DFT results

1. Ni7Pt2FeMn [Cm]: MACE-MPA-0 (machine-learned potential) polycrystalline shear modulus in the Voigt-Reuss-Hill approximation 87.50 GPa, E_Hill 228.8 GPa, ω_max(Γ) of the simulation cell 255.8 cm^-1, mixing energy relative to Mn2Pt2Ni7 and Fe2Pt2Ni7 in the C2/m structure 0.473 meV/atom, ν (Hill average) 0.307, aggregate compressional wave velocity V_P 5.266 km/s
2. Ir2B3 [P63/mmc], O_i⁰, supercell of 70 atoms, under iridium-rich conditions: PBEsol (remark: doubtful: the cells may differ in a second way, such as a distortion that only some of them made, so their differences needn't come from the stated change) E_form 0.6 eV
3. Co3NiP4 [Pm], Fe substituting for Co (site 1 of 3), 1 in 12: optB88-vdW DOS within ~0.4 eV of E_F 0.536 states/eV per atom
4. Cu5Ag(010) [Amm2], film thickness 3.9 Å: r2SCAN+D3(BJ) (remark: doubtful: it includes the strain energy of another functional's geometry) surface energy per unit area 2.0 J/m2